Ta$_{2}$C (P$\bar{3}$m1, #164), cadmium diffusing by the vacancy mechanism, substitutional on the Ta site, paired with V_Ta; optB86b-vdW on r2SCAN geometries (remark: not checked against measurements; activation energies built on it missed their lab check); migration energy in the (001) plane 3.83 eV; upper bound on the 3D migration barrier 6.17 eV; maximum saddle-point energy of the dopant-moving jumps, with the lowest dopant–vacancy pair as zero 2.20 eV
surface step chd* → cyclo[CH$_{2}$CHCHCHCHCH]* + H* on the Ru(0001) surface carrying 2.9 preadsorbed PF$_{3}$ per nm², 1.02 nm² cell, chd: 1,3-cyclohexadiene; rev-vdW-DF2 (remark: this method missed its lab check on clean surfaces' barriers; any barrier to entering the layer is left out); saddle-point energy with respect to the gaseous reactant -2.38 eV
PtSSe/PtSe$_{2}$ van der Waals bilayer in AbC AbC stacking, upper PtSSe layer with Se facing PtSe$_{2}$, S facing vacuum and Pt in between, stacking order: bottom → top, anions: uppercase, in-plane lattices: strained to match; HSE06-D3(BJ) on r2SCAN+rVV10 geometries (remark: not checked against measurements); ΔV (top vacuum − bottom vacuum) -746.3 mV
C (Fd-3m), Ni on C's site, charge -1, spin 3/2, about Td symmetry, nucleus: C with 4 C at 1.52 to 1.55 Å, 3.92 Å from the atom with the most spin, mean of 12 alike; DD-PBE0 on HSE06 geometries; A$_{iso}$(¹³C) 8.18 MHz; ¹³C anisotropic hyperfine parameter b (A∥ = a + 2b) 1.05 MHz; atomic spin population (Voronoi partitioning) 0.022 electrons
hydroxylated rutile-SnO$_{2}$(110) carrying 4.7 terminal OH nm⁻² and 4.7 bridging OH nm⁻², reaction O-H* + Sn(OtBu)4 → O-Sn(OtBu)3* + tBuOH (first ligand exchange), in-plane supercell area 1.29 nm²; RPBE//r2SCAN+rVV10 (remark: r2SCAN+rVV10 missed its lab check on barriers; no saddle was found; sensitive to the slab's thickness; the path ends above the lowest product, and the step's own rise may be far lower); overall energy barrier including desorption (largest rise from any state to a later one) 2.00 eV
the reaction Hf(CH3)2(NH3)Cp2* → Hf(CH3)2Cp2* + NH3* on Hf/N-terminated HfN(100); harmonic transition-state theory on r2SCAN+rVV10//rev-vdW-DF2 (remark: the same calculation in rev-vdW-DF2 missed its lab check on barriers; an adsorbed state has a lower form, perhaps behind a barrier; no saddle was found on the path); log10 of the reverse rate constant in s⁻¹ at 300 °C, per site at unit coverages 13.1
O atom adsorbed on Mo(110) at a PF$_{3}$ precoverage of 3.6 nm⁻², slab cell with a surface area of 1.12 nm²; optB88-vdW//rev-vdW-DF2 (remark: the same calculation in rev-vdW-DF2 missed its lab check on clean surfaces); formation energy referenced to gas-phase H$_{2}$O and H$_{2}$ -1.90 eV; adsorption energy penalty vs. the clean surface (positive = weaker binding) 0.01 eV
hydroxylated monoclinic HfO2(-111), with 2.3 terminal OH and 2.3 bridging OH per nm², surface Hf atom (bonded to 6 O, and to N of the adsorbate; 1.5 Å below the adsorbate-free surface's top heavy atom; one of 2 alike) beside intact adsorbed Al(NMe2)3, coverage 0.76 per nm²; r2SCAN+rVV10; length of the shortest hafnium–oxygen bond 2.08 Å; maximum bond distance r$_{max}$(Hf–O) 2.20 Å; Hf(surface)-N(adsorbate) bond distance 2.37 Å
the reaction Al(N(CH3)2)* → Al* + N(CH3)2* on Al/Cu-terminated η2-CuAl(001) (axes b < c < a); harmonic transition-state theory on rev-vdW-DF2 (remark: this method missed its lab check on barriers); log10(k$_{1}$/s⁻¹), forward step, T = 200 °C 4.6; log10(k$_{1}$/s⁻¹), forward step, T = 300 °C 6.2; log10(k$_{1}$/s⁻¹), forward step, T = 400 °C 7.4; log10 of the reverse rate constant in s⁻¹ at 300 °C, per site at unit coverages 8.1
gaseous Sn(acac)2, name: bis(acetylacetonato)tin; binary-encounter-Bethe (BEB) theory on G0W0 levels//ωB97X-D3(BJ) (remark: not checked against measurements); peak position of the electron-impact ionization cross section 76 eV
a-InZnO (In:Zn = 5:1), O atom (bonded to 2 In and 1 Zn; to 3 In and 1 Zn without the defect; 2.61 Å from the defect) at interstitial H (charge +1; as a hydroxyl; nearest metals In at 2.6 Å, In at 2.7 Å, In at 2.8 Å, In at 2.9 Å and In at 3.0 Å); r2SCAN (remark: such values missed their lab check; a learned potential made the glass); ¹⁷O quadrupolar coupling constant C_Q 3.32 MHz; EFG tensor asymmetry 0.49
SiC (P6$_{3}$mc, #186), PKA on the C sublattice, 4H, [0.01 0.04 -0.05 1] PKA from one of the symmetry-inequivalent sites, CN = 4 (Si), 192-atom box, 0 K, 69° off a NN direction, impact parameter b = 0.1 Å for Si at 3.1 Å downrange; r2SCAN molecular dynamics; maximum displacement of the primary knock-on atom after a recoil of 81 eV 2.36 Å; maximum displacement of the primary knock-on atom after a recoil of 88.7 eV 2.39 Å
gas-phase dissociation Hf(NMe2)3(NSi2H6)⁺ (rearranged) → Hf(NMe2)2(NSi2H6)⁺ (rearranged) + NMe2; ωB97M-V//ωB97X-D3(BJ) (remark: not checked against measurements); dissociation energy at 0 K 2.02 eV
elementary step CH$_{3}$C(CH$_{3}$)OH* + * → CH$_{3}$C(CH$_{2}$)OH* + H* on W(110); harmonic transition-state theory on optB88-vdW//rev-vdW-DF2 (remark: the same calculation in rev-vdW-DF2 missed its lab check on barriers); log10(k$_{1}$/s⁻¹), forward step, T = 200 °C 8.2; log10(k$_{1}$/s⁻¹), forward step, T = 300 °C 9.1; log10(k$_{1}$/s⁻¹), forward step, T = 400 °C 9.7; log10 of the reverse rate constant in s⁻¹ at 300 °C, per site at unit coverages 1.6
amorphous In-Ga-Zn-O (In:Ga:Zn = 2:1:3), In atom (bonded to 6 O; 3.58 Å from the defect) at an O vacancy (charge 0; the missing O was bonded to 3 In and 1 Zn; nearest metals In at 1.7 Å, Zn at 1.9 Å, In at 2.5 Å, In at 2.6 Å and In at 3.2 Å); r2SCAN (remark: such values missed their lab check, which had only other elements; a learned potential made the glass; includes a lasting rearrangement of the glass); ¹¹⁵In quadrupolar coupling constant C_Q -148 MHz; EFG tensor asymmetry 0.80
the gas-phase protolysis HfFI3 + HI → HfI4 + HF; transition-state theory with Eckart tunneling on ωB97M-V//ωB97X-D3(BJ) (remark: this method missed its lab check on rates); log₁₀ reaction probability per collision (100 °C, high-pressure limit) -11.2; log₁₀ reaction probability per collision (200 °C, high-pressure limit) -9.8; log₁₀ reaction probability per collision (300 °C, high-pressure limit) -8.8; log₁₀ reaction probability per collision (400 °C, high-pressure limit) -8.2